{"compound": "AuPt7RhOs", "space_group": "Pm", "system": "(010) surface", "method": "learned potential, on a structure that it relaxed and DFT didn't", "adsorption energy of N by a learned potential, which relaxed the structure [eV]": -0.28, "adsorption energy of O by a learned potential, which relaxed the structure [eV]": 0.21, "adsorption energy of N less that of O by a learned potential, which relaxed the structure [eV]": -0.50}
{"compound": "MoW2C3", "space_group": "P-62m", "system": "(11-20) surface", "method": "learned potential, on a structure that it relaxed and DFT didn't", "adsorption energy of N by a learned potential, which relaxed the structure [eV]": -1.28}
{"compound": "DyCo2NiB2", "space_group": "Cmmm", "system": "(110) surface", "method": "learned potential, on a structure that it relaxed and DFT didn't", "adsorption energy of N by a learned potential, which relaxed the structure [eV]": -1.41}
{"compound": "PbRh6As4", "space_group": "P-6m2", "system": "(0001) surface", "method": "learned potential, on a structure that it relaxed and DFT didn't", "adsorption energy of N by a learned potential, which relaxed the structure [eV]": -0.07, "adsorption energy of O by a learned potential, which relaxed the structure [eV]": 0.62, "adsorption energy of N less that of O by a learned potential, which relaxed the structure [eV]": -0.69}
{"compound": "molybdenum borocarbide (Mo2BC)", "space_group": "Cmcm", "system": "(010) surface", "method": "learned potential, on a structure that it relaxed and DFT didn't", "adsorption energy of N by a learned potential, which relaxed the structure [eV]": 0.18}
{"compound": "Co2LaGeSi", "space_group": "I4mm", "system": "(001) surface", "method": "learned potential, on a structure that it relaxed and DFT didn't", "adsorption energy of N by a learned potential, which relaxed the structure [eV]": -1.36}
{"compound": "CsCl-type OsHf", "system": "(110) surface", "method": "PET-MAD, on a structure that it relaxed and DFT didn't", "adsorption energy of N by a learned potential, which relaxed the structure [eV]": -1.47}
{"compound": "RuCo2DyB2", "space_group": "Cmmm", "system": "(010) surface", "method": "learned potential, on a structure that it relaxed and DFT didn't", "adsorption energy of N by a learned potential, which relaxed the structure [eV]": -0.97}
{"compound": "NiLuBC", "space_group": "P4/nmm", "system": "(001) surface", "method": "learned potential, on a structure that it relaxed and DFT didn't", "adsorption energy of N by a learned potential, which relaxed the structure [eV]": -0.16, "adsorption energy of O by a learned potential, which relaxed the structure [eV]": -0.17, "adsorption energy of N less that of O by a learned potential, which relaxed the structure [eV]": 0.01}
{"compound": "Ru3DyB2", "space_group": "P6/mmm", "system": "(10-10) surface", "method": "learned potential, on a structure that it relaxed and DFT didn't", "adsorption energy of N by a learned potential, which relaxed the structure [eV]": -1.37}
{"compound": "CuEr2P2", "space_group": "P6_3/mmc", "system": "(0001) surface", "method": "PET-MAD, on a structure that it relaxed and DFT didn't", "adsorption energy of N by a learned potential, which relaxed the structure [eV]": -2.80}
{"compound": "Al4La3BaGe2", "space_group": "Amm2", "system": "(001) surface", "method": "PET-MAD, on a structure that it relaxed and DFT didn't", "adsorption energy of N by a learned potential, which relaxed the structure [eV]": -1.05}
{"compound": "B2 ruthenium monosilicide", "system": "(110) surface", "method": "learned potential, on a structure that it relaxed and DFT didn't", "adsorption energy of N by a learned potential, which relaxed the structure [eV]": 0.33, "adsorption energy of O by a learned potential, which relaxed the structure [eV]": -0.07, "adsorption energy of N less that of O by a learned potential, which relaxed the structure [eV]": 0.40}
{"compound": "Os2W", "space_group": "Cmcm", "system": "(001) surface", "method": "learned potential, on a structure that it relaxed and DFT didn't", "adsorption energy of N by a learned potential, which relaxed the structure [eV]": -1.38, "adsorption energy of O by a learned potential, which relaxed the structure [eV]": -0.98, "adsorption energy of N less that of O by a learned potential, which relaxed the structure [eV]": -0.40}
{"compound": "IrRuSi", "space_group": "Pnma", "system": "(013) surface", "method": "learned potential, on a structure that it relaxed and DFT didn't", "adsorption energy of N by a learned potential, which relaxed the structure [eV]": -0.45, "adsorption energy of O by a learned potential, which relaxed the structure [eV]": -0.17, "adsorption energy of N less that of O by a learned potential, which relaxed the structure [eV]": -0.28}
{"compound": "InRh2La2", "space_group": "P4/mbm", "system": "(001) surface", "method": "learned potential, on a structure that it relaxed and DFT didn't", "adsorption energy of N by a learned potential, which relaxed the structure [eV]": -1.56}